DFT (r2SCAN) predicts that AuSrAs (P63/mmc) has a theoretical band gap of 0.0 eV. DFT (PBEsol) gives NiCo2Fe4Mn (I4/mmm) a shear modulus (Hill average) of 81.98 GPa, a Young's modulus (Hill average) of 216.3 GPa, an elastic constant C11 of 249.5 GPa, an elastic constant C12 of 180.2 GPa, an elastic constant C13 of 168.1 GPa and an elastic constant C33 of 260.8 GPa. DFT (r2SCAN) gives RuYF6 (R-3m) a magnetic moment of 0.1 μB/atom. MACE-MPA-0 (machine-learned potential) predicts that ordered CoGa0.75Al0.25 (R-3m) has a volume of 12 Å³/atom. DFT (r2SCAN) predicts that PdLa (Pnma) (on the lattice of PuPd) has a density of states within about 0.2 eV of the Fermi level of 0.698 states/eV per atom. r2SCAN+D3(BJ) gives HfWS2Te2 (P-3m1) (at 4.5 GPa) a lattice constant a of 3.264 Å, a lattice constant c of 26.77 Å, a density of 9.163 g/cm³, a mean distance to the nearest neighbour of 2.649 Å, a shortest distance from Hf to its first shell of neighbours of 2.877 Å and a longest distance from Hf to its first shell of neighbours of 2.877 Å. DFT (PBEsol) gives Bi2Sr3 (R-3c) (remark: without LO-TO splitting) a highest zone-center phonon of 131 cm-1. GAM predicts that Al2HgPo4 (I-4) (+3% biaxial strain in the (001) plane) has an energy relative to the unstrained cell of 4.840 meV/atom and a mean in-plane stress, positive in tension of 0.663 GPa. SevenNet-0 (machine-learned potential) gives Nb3GaC2 (P63/mmc) (remark: without LO-TO splitting) a highest zone-center phonon of 579 cm-1. HISS predicts that HfZrW2C4 (P2/m) has a density of states within about 0.2 eV of the Fermi level of 0.206 states/eV per atom. DFT (PBEsol) predicts that Cd4AsSe2I (Aem2) has a volume of 30 Å³/atom. hybrid DFT (HSE06) gives SnNiAu2 (R3m) (+3.6% shear strain between [1-100] and [0001]) a density of states within about 0.2 eV of the Fermi level of 0.379 states/eV per atom, a mean Fermi velocity of 8.636 10⁵ m/s, an energy relative to the unstrained cell of 0.778 meV/atom and a shear stress of 0.458 GPa. DFT (PBEsol) gives MoTaTi2C3 (P-1) (+1% biaxial strain in the (010) plane) a density of states within about 0.4 eV of the Fermi level of 0.431 states/eV per atom, an energy relative to the unstrained cell of 3.201 meV/atom and a mean in-plane stress, positive in tension of 4.390 GPa. MACE-MPA-0 (machine-learned potential) predicts that ordered P4Se0.5S2.5 (C2/m) (remark: doubtful: it includes the strain energy of another functional's geometry) has a formation energy of 0.1 eV/atom. hybrid DFT (HSE06) gives ordered Rb0.5Na0.5PbBi (P3m1) a formation energy of -0.2 eV/atom. DFT (PBEsol) predicts that BeZn2SeTe2 (P3m1) has a formation energy of -0.5 eV/atom.